Calculated properties

| Crystal | Functional | Remark | Highest Γ-point phonon frequency [cm⁻¹] |
|---|---|---|---|
| Heusler AlCo2Ti | r²SCAN | without LO-TO splitting | 352 |